DFT results

r²SCAN+rVV10 run on NaBa2CeS4 in P2/m finished: electron density of states mass = 0.47 m_e, effective density of conduction states at 300 K = 8.2e+18 per cm³, distance to the next conduction band of its spin = 0.72 eV, distance to the conduction bottom of the other spin = 0.10 eV, hole density of states mass = 18 m_e, effective density of valence states at 300 K = 1.8e+21 per cm³